DFT results

| crystal | symmetry | system | functional | remark | formation enthalpy [eV] |
|---|---|---|---|---|---|
| Sn2Ge5C | Pm | neutral V_{Sn} (next to 3 Ge and 1 Sn), 32-atom cell, from the pure elements | DFT (PBEsol) | - | 0.50 |
| Ca6S5 | C2/m | neutral H_{i}, 33-atom cell, S-rich | MACE-MPA-0 (machine-learned potential) | - | -0.90 |
| Na2CdSiSe4 | I-42m | neutral Se_{i}, 32-atom cell, from the pure elements | DFT-LDA | doubtful: it includes the strain energy of another functional's geometry | 0.84 |
| Mg2SnGeN4 | Pc | neutral V_{Ge}, 32-atom cell, from the pure elements | SevenNet-l3i5+D3(BJ) (machine-learned potential) | - | 9.84 |
| TaW2Mo | Fm-3m | neutral V_{Mo}, 32-atom cell, from the pure elements | BEEF-vdW | doubtful: it includes the strain energy of another functional's geometry | 4.93 |
| RhHg2 | P4/mmm | neutral Rh vacancy, 24-atom cell, Rh-rich | DFT-LDA | doubtful: it includes the strain energy of another functional's geometry | 0.84 |
| Ir3InAl2 | P4/mmm | neutral Ir_{Al}, 24-atom cell, from the pure elements | r2SCAN meta-GGA | - | 3.71 |
| TaMo2Se2Te4 | P3m1 | neutral V_{Te} (site 4 of 4), 36-atom cell, from the pure elements | r2SCAN+rVV10 | - | 2.76 |
| In9SnBi2 | P4/mmm | neutral Sn_{Bi}, 24-atom cell, from the pure elements | HSE06 hybrid DFT | doubtful: it includes the strain energy of another functional's geometry | 0.09 |
| TaW6Al | P4/mmm | neutral V_{Ta}, 32-atom cell, from the pure elements | PET-OMAD-S (machine-learned potential) | - | 3.93 |
| MgYZn4 | P6/mmm | neutral Mg_{i}, 36-atom cell, from the pure elements | DFT (PBEsol) | - | 1.22 |
| MnAsSe4 | - | neutral Se_{As} in a sheet, 36-atom cell, from the pure elements | DFT-LDA | doubtful: it includes the strain energy of another functional's geometry | 0.71 |
| Ni2ZnAl2 | P4/mbm | neutral Al_{Ni}, 30-atom cell, from the pure elements | r2SCAN meta-GGA | - | 1.87 |
| LaPdGeP | P4/nmm | neutral V_{P}, 32-atom cell, from the pure elements | HSE06 hybrid DFT | doubtful: it includes the strain energy of another functional's geometry | 1.51 |
| CuGa5O8 | F-43m | neutral V_{O} (next to 1 Cu and 3 Ga), 28-atom cell, from the pure elements | r2SCAN meta-GGA | - | 4.09 |
| Ca2Pd2Si | Fdd2 | neutral Pd_{Ca}, 30-atom cell, from the pure elements | DFT (PBEsol) | - | 1.23 |
| AuGaTe2 | P1 | neutral Au_{Ga} (next to 1 Au and 4 Te), 32-atom cell, from the pure elements | BLYP | doubtful: it includes the strain energy of another functional's geometry | 0.95 |
| Pd6AuAg | P4/mmm | neutral Ag_{Au}, 32-atom cell, from the pure elements | r2SCAN meta-GGA | - | 0.09 |
| MgCe | Pm-3m | neutral V_{Mg}, 32-atom cell, Ce-rich | DFT (PBEsol) | - | 1.59 |
| MgZn4 | C2/m | neutral V_{Zn}, 30-atom cell, Zn-rich | HSE06 hybrid DFT | doubtful: it includes the strain energy of another functional's geometry | 0.40 |
| Ca2InBi5 | I4/mmm | neutral In-on-Bi antisite (next to 8 Bi and 4 Ca), 32-atom cell, from the pure elements | r2SCAN meta-GGA | doubtful | -0.23 |
| InAl3Sb4 | I-42m | neutral In_{Al} (site 2 of 2), 32-atom cell, from the pure elements | r2SCAN meta-GGA | - | 0.16 |
| Ba2Au5As3 | P-4m2 | neutral Kr_{i}, 30-atom cell, from the pure elements | HSE06 hybrid DFT | doubtful: it includes the strain energy of another functional's geometry | 3.28 |
| Al7P2As3Sb2 | R3m | neutral Al_{As} (site 1 of 3), 56-atom cell, from the pure elements | DFT (PBEsol) | doubtful | 3.28 |